When water-induced Si–O bond scission in aqueous Si(OSiH₃)₃-OH (a molecular model of SiO₂) (associative pathway in pure water, 3 extra explicit H2O) is calculated with r2SCAN-D4/SMD//B3LYP-D4 (remark: this method missed its lab check), the Gibbs free energy of association of the separated reactants into the reactant complex at 25 °C is 10.6 kJ/mol, the ΔG(INT1, adduct) at 25 °C relative to separated reactants is 50.9 kJ/mol, the ΔG of the second intermediate vs. separated reactants (adduct, 25 °C) is 68.4 kJ/mol, the ΔG(INT3, adduct) vs. separated reactants at 25 °C is 51.9 kJ/mol and the free energy of the product complex with respect to the isolated reactants at 25 °C is 12.5 kJ/mol.

When diffusion of the N vacancy along the (10-12) twin boundary in WC-type TaN is calculated with PBEsol (remark: not checked against measurements), the defect segregation energy, E_seg, from the TaN bulk to the boundary (negative for attraction) is -1.79 eV.